Simulation summary

r2SCAN+rVV10 with HSE06 band edges gives a Cu<sub>2</sub>O(110) (Pn-3m)/La<sub>2</sub>Hf<sub>2</sub>O<sub>7</sub>(110) (Fd-3m) heterostructure a VBO (Cu<sub>2</sub>O relative to La<sub>2</sub>Hf<sub>2</sub>O<sub>7</sub>) of 2.84 eV and a CBO (Cu<sub>2</sub>O relative to La<sub>2</sub>Hf<sub>2</sub>O<sub>7</sub>) of -1.11 eV.
r2SCAN with HSE06 band edges gives ScAl3 on ZnS(110) (remark: this method failed its lab check) a barrier height Φ<sub>Bn</sub> of 1.08 eV and a barrier height Φ<sub>Bp</sub> of 2.28 eV.
r2SCAN with HSE06 band edges gives Er<sub>5</sub>Si<sub>3</sub> deposited on GaN(0001) (remark: this method failed its lab check; 4f levels left out) a barrier height Φ<sub>Bn</sub> of 1.25 eV and a barrier height Φ<sub>Bp</sub> of 1.90 eV.
r2SCAN with HSE06 band edges gives Zn deposited on AlGaAs<sub>2</sub>(110) (remark: this method failed a lab check: a barrier's change between two contacts on one III–V crystal; this method failed a lab check: a barrier's change between two nitrides or other such compounds on Si or Ge) a barrier height Φ<sub>Bn</sub> of 1.05 eV and a barrier height Φ<sub>Bp</sub> of 0.69 eV.
r2SCAN gives YPt<sub>3</sub> deposited on 4H-SiC(0001) an interfacial energy γ of 1.22 J m-2.
r2SCAN+rVV10 predicts that ScAl<sub>3</sub>N<sub>4</sub>(010) (Cm) [wurtzite (11-20)] covered by CuSe<sub>2</sub>(010) (Pnnm) has a shortest nearest-neighbour distance across the interface of 1.97 Å and an interfacial dipole of 1.16 eV.
r2SCAN+rVV10 gives the 2D heterostructure Sb<sub>2</sub>Te<sub>3</sub>/phosphorene a binding energy E<sub>b</sub> of 17.38 meV Å⁻², an interface spacing of 3.442 Å and an interfacial dipole of -0.096 eV.
r2SCAN+rVV10 predicts that FeF<sub>2</sub>(001) (P4<sub>2</sub>/mnm) covered by Te<sub>2</sub>SO<sub>7</sub>(010) (Pmn2<sub>1</sub>) has a work of separation W<sub>sep</sub> of 0.32 J m-2, a shortest nearest-neighbour distance across the interface of 2.07 Å and an interfacial dipole of 1.11 eV.
r2SCAN+rVV10 predicts that TiSi(110) (Pnma) covered by Pt<sub>2</sub>B(0001) (P6<sub>3</sub>/mmc) has a work of separation W<sub>sep</sub> of 3.58 J m-2, a shortest nearest-neighbour distance across the interface of 2.41 Å and a Φ(Pt<sub>2</sub>B) − Φ(TiSi) of 1.27 eV.
r2SCAN+rVV10 predicts that Ti<sub>3</sub>B<sub>4</sub>(001) (Immm) covered by TaB<sub>2</sub>(10-12) (P6/mmm) has a work of separation W<sub>sep</sub> of 4.77 J m-2, a shortest nearest-neighbour distance across the interface of 2.41 Å and a Φ(TaB<sub>2</sub>) − Φ(Ti<sub>3</sub>B<sub>4</sub>) of 0.39 eV.
r2SCAN+rVV10 gives TaON(100) (P2<sub>1</sub>/c) covered by Ni<sub>3</sub>Ge(100) (Pm-3m) a shortest nearest-neighbour distance across the interface of 1.90 Å and an interfacial dipole of -0.04 eV.
r2SCAN predicts that Sb<sub>3</sub>Mn on a ZrO<sub>2</sub> substrate (remark: a learned potential made the glass; this method failed a lab check: effective work function on HfO₂) has an effective gate work function φ<sub>m</sub>,eff of 4.447 eV.
r2SCAN+rVV10 with HSE06 band edges gives a Nb<sub>5</sub>N<sub>6</sub>(0001) (P6<sub>3</sub>/mcm)/OsAs<sub>2</sub>(010) (Pnnm) stack (remark: this method failed a lab check: a barrier's change between two metals on one substrate) a barrier height Φ<sub>Bn</sub> of 0.34 eV and a barrier height Φ<sub>Bp</sub> of 0.91 eV.
r2SCAN+rVV10 predicts that the interface between Mg(0001) and MgO(001) (remark: this method failed a lab check: a work of adhesion's change between two substrates) has a work of separation W<sub>sep</sub> of 0.43 J m-2, a min(W<sub>sep</sub>, 2γ_metal) of 0.43 J m-2 and a contact angle θ of 110 deg.
dielectric-dependent PBE0 gives amorphous Al0.7Er0.3O1.5 on GaAs (remark: a learned potential made the glass; this method failed its lab check; 4f levels left out) a computed E<sub>g</sub> (insulator) of 6.624 eV.
r2SCAN+rVV10 with HSE06 band edges gives a LaAlO<sub>3</sub>(110) (Pm-3m)/La<sub>2</sub>O<sub>3</sub>(0001) (P-3m1) heterostructure a VBO (LaAlO<sub>3</sub> relative to La<sub>2</sub>O<sub>3</sub>) of 0.31 eV and a CBO (LaAlO<sub>3</sub> relative to La<sub>2</sub>O<sub>3</sub>) of -0.09 eV.
r2SCAN+rVV10 with HSE06 band edges predicts that Pmn21 WTe2(001) on P43212 Y2Ge2O7(100) (remark: this method failed a lab check: a barrier's change between two metals on one substrate) has a barrier height Φ<sub>Bn</sub> of 1.39 eV and a barrier height Φ<sub>Bp</sub> of 4.44 eV.
r2SCAN+rVV10 with HSE06 band edges gives the interface between Sb(0001) and LaGaO<sub>3</sub>(120) a barrier height Φ<sub>Bn</sub> of 2.27 eV.
r2SCAN+rVV10 gives R-3m PdCoO2(01-12) on Pbcn W2C(101) a work of separation W<sub>sep</sub> of 3.22 J m-2, a shortest nearest-neighbour distance across the interface of 1.94 Å and a Φ(PdCoO<sub>2</sub>) − Φ(W<sub>2</sub>C) of 0.71 eV.
r2SCAN+rVV10 predicts that Al<sub>2</sub>O<sub>3</sub>(0001) (R-3c) covered by Co<sub>2</sub>MnSi(111) (Fm-3m) (remark: this method failed a lab check: work of separation) has a work of separation W<sub>sep</sub> of 1.83 J m-2.
r2SCAN with HSE06 band edges gives K deposited on CdS(0001) (remark: this method failed a lab check: a barrier's change between two contacts on one III–V crystal; this method failed a lab check: a barrier's change between two nitrides or other such compounds on Si or Ge) a barrier height Φ<sub>Bn</sub> of -0.13 eV and a barrier height Φ<sub>Bp</sub> of 2.30 eV.
r2SCAN with HSE06 band edges gives NbC deposited on Si(111) (remark: this method failed its lab check) a barrier height Φ<sub>Bn</sub> of 0.35 eV and a barrier height Φ<sub>Bp</sub> of 0.77 eV.
r2SCAN+rVV10 predicts that Sc<sub>2</sub>O<sub>3</sub>(110) (Ia-3) covered by YNi<sub>2</sub>(110) (Fd-3m) has a shortest nearest-neighbour distance across the interface of 1.93 Å and an interfacial dipole of 1.98 eV.
r2SCAN+rVV10 gives the interface between Sn(100) and CaMoO<sub>4</sub>(001) (remark: this method failed a lab check: a work of adhesion's change between two substrates) a work of separation W<sub>sep</sub> of 0.33 J m-2, a min(W<sub>sep</sub>, 2γ_metal) of 0.33 J m-2 and a contact angle θ of 116 deg.